Formula; Symmetry; Theory; Formation energy [eV/atom]
Ag1 Al2 Cu2 Pt3; Fmmm; PBEsol; -0.6
Ca1 Cl4 Cs1 Rb1; I4mm; PET-MAD-S 1.6 (machine-learned potential); -2.5